Simulation summary

PbSi<sub>9</sub>(11-20) slab (R3m, rhombohedral), 7.9 Å film by DFT-PBE => average nearest-neighbor distance ⟨d<sub>NN</sub>⟩ 2.378 angstrom, height difference between the highest and lowest nuclei in the film 7.581 angstrom, shortest interatomic distance 2.303 angstrom
MoSe<sub>2</sub> (P2<sub>1</sub>/m, monoclinic), 2D sheet, 4 layers by r²SCAN+D3(BJ) => average nearest-neighbor distance ⟨d<sub>NN</sub>⟩ 2.535 angstrom, thickness between the outermost atoms 23.13 angstrom, avg. interlayer spacing 6.473 angstrom